Calculations on ordered In0.5Ga0.5Te0.5Se0.5 (Ima2) (+2% [100] uniaxial strain) with r²SCAN yield a V/N of 28.9 Å3/atom.